[PBEsol on HSE06+D3(BJ) geometries] a-HfO₂ on monolayer MoS₂, S vacancy (charge -1; spin moment 1 μB; 1.5 Å into the monolayer MoS2 from the interface; nearest its centre are Mo at 2.4 Å, Mo at 2.4 Å and Mo at 2.4 Å) in a stack (remark: atoms' shifts narrowly missed their lab check; one small model of the interface): initial-state contribution to the defect-induced Mo 3d binding-energy shift ΔEB, averaged over 2 atoms 2.4 Å from the defect center (algebraically lower of 2 distinct shifts at that distance) = -0.73 eV, initial-state ΔBE(Mo 3d) due to the defect (single atom, higher ΔBE of 2 site types 2.4 Å from defect center) = -0.47 eV, defect-induced S 2p BE shift without final-state effects (mean of 2 atoms 3.0 Å from the defect center) = -0.36 eV, initial-state ΔBE(S 2p) due to the defect (single atom, 3rd highest ΔBE of 3 site types 3.1 Å from defect center) = -0.58 eV, initial-state S 2p binding-energy shift caused by the defect, mean over 3 atoms 3.1 Å from the defect's centre, the 2nd highest in value of 3 sorts there = -0.34 eV, defect-induced chemical shift of the sulfur 2p binding energy (initial state, one atom, highest value among 3 environments at 3.1 Å from the defect centre) = -0.30 eV